ScGe2 (Cmcm)
functional: r²SCAN
V/N: 18 Å^3/atom

Li2Ti3Pt2AuAl3 (Imm2)
functional: B3LYP
net spin moment: 0.0 μ_B/atom

Cs2SnSi3As6 (C2/c), temperature: 300
functional: r²SCAN
largest principal value of the r2SCAN BTE lattice thermal conductivity tensor at 300 K: 1.89 W/(m K)
r2SCAN-BTE orientationally averaged lattice thermal conductivity at 300 K in the isotopically pure limit: 1.39 W/(m K)
four-phonon scattering fraction for heat-carrying modes at 300 K from the Boltzmann transport equation with r2SCAN: 15.4 %
cutoff MFP giving half of the total lattice thermal conductivity at 300 K by the BTE with the r2SCAN meta-GGA: 13.0 nm
a-axis lattice thermal conductivity at 300 K (r2SCAN, phonon BTE): 1.85 W/(m K)
lattice contribution to the thermal conductivity along b at 300 K (Boltzmann transport, r2SCAN meta-GGA): 1.89 W/(m K)

AgHg2AlTe4 (I-42m)
functional: r²SCAN+rVV10
modulus of rigidity: 15 GPa
Young's modulus (Y): 40 GPa

ScMoO2 (C2/c)
functional: r²SCAN+U
maximum on-site magnetic moment: 2.13 Bohr magnetons
μ0M: 0.00 T
min(E_non-FM) − EFM: -567 meV per magnetic atom

Sm3O4F (R-3m)
functional: r²SCAN
remark: 4f moments left out
net spin moment: 0.0 μ_B/atom

Na5Cd12In12 (I-43m)
functional: r²SCAN, from the optical spectrum
plasma frequency ωp of the free electrons: 3.25 eV

HfTa3O6 (R-3), temperature: 300
functional: r²SCAN
largest principal value of the r2SCAN BTE lattice thermal conductivity tensor at 300 K: 14.48 W/(m K)
r2SCAN-BTE orientationally averaged lattice thermal conductivity at 300 K in the isotopically pure limit: 13.07 W/(m K)
four-phonon scattering fraction for heat-carrying modes at 300 K from the Boltzmann transport equation with r2SCAN: 2.9 %
cutoff MFP giving half of the total lattice thermal conductivity at 300 K by the BTE with the r2SCAN meta-GGA: 153.6 nm
a-axis lattice thermal conductivity at 300 K (r2SCAN, phonon BTE): 12.35 W/(m K)
lattice contribution to the thermal conductivity along b at 300 K (Boltzmann transport, r2SCAN meta-GGA): 12.35 W/(m K)

RbKHfTaON3 (R3m)
functional: r²SCAN
density: 7.75 g cm⁻³
energy relative to competing phases: 116 meV/atom
cohesive energy: 5.66 eV per atom

tetragonal GeP (I4mm)
functional: r²SCAN
signed spin polarisation of the current (majority +, minority −): 0.00 %
ħω_p (minimum over directions): 3.11 eV
maximum plasma frequency over all directions: 9.81 eV
resistivity × mean free path (ρλ): 11.2 10⁻¹⁶ Ω m²
minimum ρλ over the transport axes: 7.9 10⁻¹⁶ Ω m²
(ρλ)_max (worst axis): 64.7 10⁻¹⁶ Ω m²

SrCoTi2O6 (Pmn21)
functional: r²SCAN+U
remark: the magnetic order is undecided
net spin moment: 0.0 μ_B/atom

YGaSi (P-6m2)
functional: r²SCAN
density: 5.28 g cm⁻³
energy relative to competing phases: 29 meV/atom
cohesive energy: 4.58 eV per atom
density of states at the Fermi level: 0.18 per eV per atom

Cu2MgSe6 (Pnnm)
functional: r²SCAN+rVV10
V/N: 20 Å^3/atom

MnCo3 (P4/mmm)
functional: r²SCAN
formation energy from the elements: -0.1 eV per atom

Yb2Cu3Zn8Al6 (R-3m)
functional: r²SCAN
formation energy from the elements: -0.3 eV per atom

Ga3AlO6 (R3)
functional: HSE06, with r²SCAN's spin-orbit correction
theoretical absorber energy bandgap (Eg) in the photodiode: 5.27 eV

Be3MoN4 (P-43m), (211) slab
functional: r²SCAN
remark: may be polar
surface energy σ: 2.4 J/m2

Cs2PbGe (I41/a), (001) surface
functional: r²SCAN
surface energy σ: 0.2 J/m2

Ba2WO4 (I4/mmm)
functional: r²SCAN
width of the transparency window above the lowest plasmon: 0.11 eV
C* (CIE L*C*h): 28
lightness index L*: 48
a*: 15
CIELAB yellow-blue coordinate b*: 24
smallest eigenvalue of the plasma frequency tensor: 0.43 eV

stannite-type Cu2MgSnS4
functional: r²SCAN
a-axis lattice thermal conductivity at 300 K (r2SCAN, phonon BTE): 6.01 W/(m K)
lattice contribution to the thermal conductivity along b at 300 K (Boltzmann transport, r2SCAN meta-GGA): 6.01 W/(m K)
lattice contribution to the c-axis thermal conductivity at 300 K from Boltzmann transport theory at the r2SCAN level: 5.37 W/(m K)
cutoff MFP giving half of the total lattice thermal conductivity at 300 K by the BTE with the r2SCAN meta-GGA: 126.6 nm
r2SCAN-BTE orientationally averaged lattice thermal conductivity at 300 K in the isotopically pure limit: 5.84 W/(m K)
four-phonon scattering fraction for heat-carrying modes at 300 K from the Boltzmann transport equation with r2SCAN: 17.4 %

ZrNiBi (F-43m), (331) surface, no spin
functional: r²SCAN
surface energy σ: 0.9 J/m2

rocksaline MgMoN2
functional: HSE
net spin moment: 0.0 μ_B/atom

KBaHgSbO6 (F-43m)
functional: r²SCAN+rVV10
density: 7.03 g cm⁻³
energy relative to competing phases: 205 meV/atom
cohesive energy: 3.85 eV per atom
density of states at the Fermi level: 0.53 per eV per atom

Cs6Cu2Si2Te7Se (Pm)
functional: r²SCAN
density: 4.33 g cm⁻³
energy relative to competing phases: 28 meV/atom
cohesive energy: 3.04 eV per atom